Q: What does r2SCAN give for Ga_{In} in tetragonal CuInSn2 (space group P4/mmm) (12.5% Ga substitution)?
A: The a-axis lattice constant is 3.237 angstrom, the cell parameter along the c axis is 8.593 angstrom, the avg. dopant–NN distance (12 neighbors) is 3.336 angstrom and the relative change in mean atomic volume is -1.157 %.

Q: What does r2SCAN give for Ni_{Ge} in double perovskite MgLa2GeO6 (substituted fraction x = 1/4)?
A: The a-axis lattice constant is 5.508 angstrom, the cell parameter along the c axis is 13.30 angstrom, the avg. dopant–NN distance (6 neighbors) is 1.871 angstrom and the relative change in mean atomic volume is -0.742 %.

Task: estimate the r2SCAN result for P_{N} in rhombohedral VTi3C3N (space group R3m) (substituted fraction x = 1/4).
Answer: a-axis lattice constant 3.053 angstrom, cell parameter along the c axis 29.72 angstrom, avg. dopant–NN distance (6 neighbors) 2.309 angstrom and relative change in mean atomic volume 3.742 %

Q: What does HSE06 give for cubic LiVOsPb (space group F-43m)?
A: The a-axis lattice constant is 6.256 angstrom, the ρ is 12.35 g/cm^3, the average nearest-neighbor distance is 2.709 angstrom and the Pb–neighbour distance averaged over the 8 closest atoms is 2.709 angstrom.

Q: What does HSE06+D3 give for BiSbS3 (space group C2/m)?
A: The a-axis lattice constant is 14.45 angstrom, the lattice constant b is 3.828 angstrom, the cell parameter along the c axis is 9.506 angstrom, the ρ is 5.412 g/cm^3, the average nearest-neighbor distance is 2.512 angstrom and the ∠(a, c) of the conventional cell is 95.00 °.

Task: estimate the r2SCAN result for cubic Pb2TiNbO6 (space group Fm-3m).
Answer: a-axis lattice constant 7.997 angstrom

Task: estimate the r2SCAN result for Pt_{Al} in hexagonal Ti2AlN (space group P6_3/mmc) (12.5% Pt substitution).
Answer: a-axis lattice constant 2.975 angstrom, cell parameter along the c axis 13.61 angstrom, avg. dopant–NN distance (12 neighbors) 2.899 angstrom and relative change in mean atomic volume -0.212 %

Task: estimate the r2SCAN result for In_{Pd} (next to 8 Zr) in tetragonal HfZr3Pd2 (space group P4mm) (substituted fraction x = 1/8).
Answer: a-axis lattice constant 3.297 angstrom, cell parameter along the c axis 11.16 angstrom, avg. dopant–NN distance (8 neighbors) 3.012 angstrom and relative change in mean atomic volume 2.002 %

Task: estimate the r2SCAN result for orthorhombic In5GaP5As (space group Pmm2).
Answer: a-axis lattice constant 4.141 angstrom, lattice constant b 4.142 angstrom and cell parameter along the c axis 17.63 angstrom

Task: estimate the r2SCAN result for Ge substituting for In (8-fold site) in IrIn3 (space group P42/mnm) (1 in 24).
Answer: a-axis lattice constant 7.023 angstrom, cell parameter along the c axis 7.220 angstrom, avg. dopant–NN distance (8 neighbors) 2.912 angstrom and relative change in mean atomic volume -0.962 %

Task: estimate the PBEsol result for Pd_{Ni} in cubic Mo7Ni (space group Im-3m) (substituted fraction x = 1/4).
Answer: a-axis lattice constant 6.200 angstrom, avg. dopant–NN distance (8 neighbors) 2.739 angstrom and relative change in mean atomic volume 0.754 %

Task: estimate the r2SCAN result for Pb substituting for As in La4SnAsS2 (space group P2/m) (1 in 4).
Answer: a-axis lattice constant 7.529 angstrom, lattice constant b 4.400 angstrom, cell parameter along the c axis 7.627 angstrom, avg. dopant–NN distance (6 neighbors) 3.195 angstrom and relative change in mean atomic volume 1.432 %

Q: What does r2SCAN give for Sn substituting for Si in Mg2Si (space group Fm-3m) (1 in 16)?
A: The a-axis lattice constant is 6.365 angstrom, the avg. dopant–NN distance (8 neighbors) is 2.849 angstrom and the relative change in mean atomic volume is 1.286 %.

Task: estimate the r2SCAN result for Se_{S} in orthorhombic Cu3NbS2Te2 (space group Cmm2) (substituted fraction x = 1/8).
Answer: a-axis lattice constant 7.981 angstrom, lattice constant b 8.299 angstrom, cell parameter along the c axis 5.707 angstrom, avg. dopant–NN distance (4 neighbors) 2.461 angstrom and relative change in mean atomic volume 0.615 %

Task: estimate the HSE06 result for CsFeS2O8 (space group P-3) (remark: not the ground state).
Answer: a-axis lattice constant 4.947 angstrom and cell parameter along the c axis 8.946 angstrom

Q: What does HSE06 give for RbLiZnSe2 (space group I-4m2)?
A: The a-axis lattice constant is 4.167 angstrom and the cell parameter along the c axis is 14.26 angstrom.

Q: What does r2SCAN give for Ni substituting for Ga in Ti2GaN (space group P63/mmc) (1 in 8)?
A: The a-axis lattice constant is 2.993 angstrom, the cell parameter along the c axis is 13.19 angstrom, the avg. dopant–NN distance (12 neighbors) is 2.858 angstrom and the relative change in mean atomic volume is -0.791 %.

Task: estimate the PBEsol result for tetragonal CrIr2Rh (space group I4/mmm).
Answer: a-axis lattice constant 3.773 angstrom, cell parameter along the c axis 7.472 angstrom, ρ 16.84 g/cm^3, average nearest-neighbor distance 2.655 angstrom and shortest interatomic distance d_min 2.655 angstrom

Q: What does r2SCAN give for Ni_{Co} in rhombohedral CoAuSn6 (space group R-3) (substituted fraction x = 1/4)?
A: The a-axis lattice constant is 6.420 angstrom, the cell parameter along the c axis is 16.10 angstrom, the avg. dopant–NN distance (6 neighbors) is 2.526 angstrom and the relative change in mean atomic volume is -0.050 %.

Q: What does r2SCAN give for Mg_{Cu} in L11 PtCu (substituted fraction x = 1/16)?
A: The a-axis lattice constant is 2.734 angstrom, the cell parameter along the c axis is 12.71 angstrom, the avg. dopant–NN distance (12 neighbors) is 2.724 angstrom and the relative change in mean atomic volume is 0.810 %.

Q: What does r2SCAN give for Hf_{Mg} in CaIrO3-type MgGeO3 (substituted fraction x = 1/6)?
A: The a-axis lattice constant is 3.108 angstrom, the lattice constant b is 9.824 angstrom, the cell parameter along the c axis is 7.034 angstrom, the avg. dopant–NN distance (8 neighbors) is 2.202 angstrom and the relative change in mean atomic volume is 15.12 %.

Q: What does PBEsol give for monoclinic GaAl2PAs2 (space group C2/m)?
A: The a-axis lattice constant is 6.312 angstrom, the lattice constant b is 11.30 angstrom, the cell parameter along the c axis is 3.606 angstrom, the ρ is 4.789 g/cm^3, the average nearest-neighbor distance is 2.550 angstrom and the Ga–neighbour distance averaged over the 6 closest atoms is 2.645 angstrom.

Q: What does r2SCAN give for Nb_{Pd} in hexagonal TiPdGe (space group P-62m) (5.56% Nb substitution)?
A: The a-axis lattice constant is 6.688 angstrom, the cell parameter along the c axis is 3.626 angstrom, the avg. dopant–NN distance (4 neighbors) is 2.648 angstrom and the relative change in mean atomic volume is 0.341 %.

Q: What does r2SCAN give for Au substituting for Pt in BaMgPt2Zn (space group I-4m2) (1 in 10)?
A: The a-axis lattice constant is 4.324 angstrom, the cell parameter along the c axis is 11.69 angstrom, the avg. dopant–NN distance (5 neighbors) is 2.749 angstrom and the relative change in mean atomic volume is 0.999 %.

Task: estimate the r2SCAN result for Hf_{Ti} in full-Heusler TiNi2Sn (substituted fraction x = 1/8).
Answer: a-axis lattice constant 6.088 angstrom, avg. dopant–NN distance (8 neighbors) 2.680 angstrom and relative change in mean atomic volume 1.067 %

Q: What does r2SCAN give for Pt_{Si} in chalcopyrite ZnSiP2 (substituted fraction x = 1/10)?
A: The a-axis lattice constant is 5.332 angstrom, the cell parameter along the c axis is 10.67 angstrom, the avg. dopant–NN distance (4 neighbors) is 2.310 angstrom and the relative change in mean atomic volume is 0.211 %.

Q: What does PBEsol give for a film, in (0001) orientation, of Sc2Ni6Si (slab thickness of about 11 Å, surface indexed in the ordered cell)?
A: The a-axis lattice constant is 4.985 angstrom, the average nearest-neighbor distance is 2.339 angstrom and the thickness between the outermost atoms is 8.615 angstrom.

Task: estimate the r2SCAN result for hexagonal Ta2V3Rh (space group P6_3/mmc).
Answer: a-axis lattice constant 4.989 angstrom and cell parameter along the c axis 8.335 angstrom

Q: What does r2SCAN give for Ge_{As} in monoclinic Li3YAs2 (space group C2/m) (substituted fraction x = 1/8)?
A: The a-axis lattice constant is 7.329 angstrom, the lattice constant b is 4.237 angstrom, the cell parameter along the c axis is 6.772 angstrom, the avg. dopant–NN distance (10 neighbors) is 2.810 angstrom and the relative change in mean atomic volume is 0.322 %.

Q: What does r2SCAN give for Lu substituting for Pt in L10 CoPt (space group P4/mmm) (1 in 16)?
A: The a-axis lattice constant is 2.708 angstrom, the cell parameter along the c axis is 3.714 angstrom, the avg. dopant–NN distance (12 neighbors) is 2.779 angstrom and the relative change in mean atomic volume is 2.039 %.

Task: estimate the r2SCAN result for As_{Si} (site 1 of 3) in monoclinic Ti4Si3Ge (space group P2/m) (8.33% As substitution) (remark: doubtful: the cells may differ in a second way, such as a distortion that only some of them made, so their differences needn't come from the stated change).
Answer: a-axis lattice constant 4.590 angstrom, lattice constant b 3.694 angstrom, cell parameter along the c axis 7.251 angstrom, avg. dopant–NN distance (12 neighbors) 2.925 angstrom and relative change in mean atomic volume 2.661 %

Task: estimate the r2SCAN result for monoclinic Sc2In3Ga3N8 (space group Cm).
Answer: a-axis lattice constant 12.33 angstrom, lattice constant b 3.397 angstrom and cell parameter along the c axis 11.84 angstrom